{"compound": "TiMo5", "space_group": "P4/mmm", "system": "(101) surface, 12.0 Å film", "method": "LDA", "electron work function [eV]": 4.14}
{"compound": "rhombohedral Ti₂CN", "space_group": "R3̄m", "system": "(112̄0)-oriented surface, film 7.5 angstroms in thickness", "method": "r2SCAN", "electron work function [eV]": 3.57}
{"compound": "monoclinic RuRh", "space_group": "C2/m", "system": "(001)-oriented surface, film 13.8 angstroms in thickness", "method": "PBE", "electron work function [eV]": 4.57}
{"compound": "molybdenum monocarbide (MoC)", "system": "film with its surfaces parallel to the (101̄0) planes, film thickness ~10 Å", "method": "r2SCAN", "electron work function [eV]": 4.43}
{"compound": "Ni2GeSi", "space_group": "Pmc21", "system": "(010) surface, 5.7 Å film", "method": "LDA", "electron work function [eV]": 4.48}
{"compound": "HfSn", "space_group": "R-3m", "system": "(11-20) surface, 6.4 Å film", "method": "PBE", "electron work function [eV]": 3.51}
{"compound": "L12 Pd₃Fe", "space_group": "Pm3̄m", "system": "(111)-oriented surface, film 8.8 angstroms in thickness", "method": "revPBE", "electron work function [eV]": 4.75}
{"compound": "trigonal Te", "space_group": "P3121", "system": "(0001) surface, 11.9 Å film", "method": "PBE+D3(BJ)", "electron work function [eV]": 5.35, "measured": "Te (A8, P3121): work function 4.76 eV (photoelectric)"}
{"compound": "Ag", "space_group": "Fm-3m", "system": "(111) surface, 9.6 Å film", "method": "PBE", "electron work function [eV]": 4.50, "measured": "work function 4.42 eV (single crystal, (111) face)"}
{"compound": "WGe2", "space_group": "I4/mmm", "system": "(001) surface, 8.2 Å film", "method": "PBEsol", "electron work function [eV]": 4.60}
{"compound": "Fe4Co", "space_group": "C2/c", "system": "(001) surface, 4.4 Å film", "method": "PBEsol", "remark": "doubtful", "electron work function [eV]": 4.63}
{"compound": "fluorite-type nickel disilicide", "system": "(111)-oriented surface, film 15.6 angstroms in thickness", "method": "PBEsol", "electron work function [eV]": 4.62, "measured": "NiSi2 (Fm-3m): work function 5.03 eV"}
{"compound": "hexagonal TaPbSe₂", "space_group": "P6̄m2", "system": "(112̄0)-oriented surface, film 6.8 angstroms in thickness", "method": "PBE", "electron work function [eV]": 4.18}
{"compound": "PtFe", "system": "(110) film, about 8 Å thick, with Ru for the outermost Fe", "method": "WC", "electron work function [eV]": 5.14}
{"compound": "orthorhombic IrNi₂Cu", "space_group": "Pmmm", "system": "(110)-oriented surface, film 6.4 angstroms in thickness", "method": "LDA", "remark": "doubtful", "electron work function [eV]": 5.47}
{"compound": "trigonal PtNi₂Si₆", "space_group": "P3̄m1", "system": "(112̄0)-oriented surface, film 3.9 angstroms in thickness", "method": "r2SCAN", "electron work function [eV]": 4.60}